{"formula": "Ge2PBr", "sg": "Pmn21", "xc": "GGA-PBE", "remark": "doubtful: it includes the strain energy of another functional's geometry", "formation energy [eV/atom]": -0.2}
{"formula": "SnHf2Se6", "case": "sheet", "xc": "GGA-PBE", "formation energy [eV/atom]": -1.0}